First-principles data

| compound | symmetry | method | plasma frequency [eV] | rms Fermi velocity [×10⁵ m/s] | resistivity times mean free path [×10⁻¹⁶ Ω m²] | lowest plasma frequency [eV] | highest plasma frequency [eV] | resistivity times mean free path along best axis [×10⁻¹⁶ Ω m²] |
|---|---|---|---|---|---|---|---|---|
| SnCo₂Ge | P2₁/c | r2SCAN | 3.03 | 2.85 | 16.4 | 2.14 | 4.00 | 10.1 |